Simulation summary

r2SCAN+rVV10 with HSE06 band edges + a hydrogenic model with r2SCAN's band mass gives Te replacing As in cubic ordered In$_{0.75}$Al$_{0.25}$As [P-43m] (an ordered alloy) (remark: spin-orbit coupling matters here, and is left out; this method missed its lab check) a (+/0) thermodynamic transition level above the valence band edge of 1.03 eV and a (+/0) thermodynamic transition level below the conduction band edge of 0.00 eV.
r2SCAN on HSE06 geometries predicts that C on B's site next to a vacancy of B in h-BN [P63/mmc] (at the measured lattice, charge -1, spin 1/2, about Cs symmetry, nucleus: B with 3 N at 1.39 to 1.47 Å, 1.39 Å from the atom with the most spin) has a C$_{Q}$(¹¹B) of 3.67 MHz and a net spin within the atom's Voronoi cell of -0.005 electrons.